First-principles data

BEEF-vdW gives BiI2O2Y (space group P4mm) a direction-averaged hole mass mh (harmonic mean) of 0.697 mₑ, a shear modulus (VRH average) of 14.57 GPa, an E_VRH of 36.34 GPa, a C11 of 98.05 GPa and a C12 of 26.98 GPa. r2SCAN predicts that Bi2LaO9Sc3 (space group Cm) has a direction-averaged hole mass mh (harmonic mean) of 1.308 mₑ. PBEsol gives As2Au2Cs2KNa (space group Pm) a direction-averaged hole mass mh (harmonic mean) of 1.345 mₑ. PBEsol+D3(BJ) predicts that Br3ClGeRb2 (space group Immm) has a direction-averaged hole mass mh (harmonic mean) of 0.119 mₑ, a shear modulus (VRH average) of 8.78 GPa, an E_VRH of 23.31 GPa, a ν_VRH of 0.328, a polycrystalline longitudinal elastic wave velocity vl of 3.006 km/s and a polycrystalline shear wave velocity of 1.521 km/s. SCAN gives As2Cd2GeP2Sn (space group C2) a direction-averaged hole mass mh (harmonic mean) of 0.080 mₑ. rev-vdW-DF2 gives ScAsS4 (space group P-1) a direction-averaged hole mass mh (harmonic mean) of 1.274 mₑ. GAM gives CdHg2S4Zn (space group P3m1) a direction-averaged hole mass mh (harmonic mean) of 0.277 mₑ. mBJ gives BaCaY4O8 (space group F-43m) a direction-averaged hole mass mh (harmonic mean) of 2.086 mₑ. PBEsol predicts that BPSi2 (space group I-42d) (remark: doubtful: the gap is so narrow that the bands may be inverted) has a direction-averaged hole mass mh (harmonic mean) of 0.292 mₑ. SCAN+rVV10 gives Cl6KRbZr (space group I-4) (remark: doubtful) a direction-averaged hole mass mh (harmonic mean) of 2.035 mₑ. LDA gives AlB3Ga2N6 (space group P31m) a direction-averaged hole mass mh (harmonic mean) of 0.796 mₑ. PBEsol gives BeCd2MgTe4 (space group Cm) a direction-averaged hole mass mh (harmonic mean) of 0.255 mₑ, a shear modulus (VRH average) of 16.46 GPa, an E_VRH of 43.79 GPa, a ν_VRH of 0.330 and a polycrystalline longitudinal elastic wave velocity vl of 3.527 km/s. PBEsol predicts that C2SSe5Tl4 (space group P1) has a direction-averaged hole mass mh (harmonic mean) of 0.791 mₑ and an energy of mixing ΔE_mix (reference states: Tl2CS3 and Tl2CSe3, both in space group C2/c) of -1.470 meV/atom. PBEsol+D3(BJ) predicts that Sr2SnS3 (space group C2/c) (remark: doubtful) has a direction-averaged hole mass mh (harmonic mean) of 0.475 mₑ. r2SCAN gives In2MgTe4 (space group Ama2) a direction-averaged hole mass mh (harmonic mean) of 0.498 mₑ. optB86b-vdW gives ZrTeS4 (space group P2/m) a direction-averaged hole mass mh (harmonic mean) of 0.209 mₑ.